According to DFT-PBEsol, a 2D sheet of ordered NbS₁.₅Se₀.₅ has a DOS near E_F (about ±0.2 eV) of 0.824 states/eV per atom.
According to DFT-PBE, MgSe [P6₃mc, No. 186] has a m_e* of 0.19 mₑ.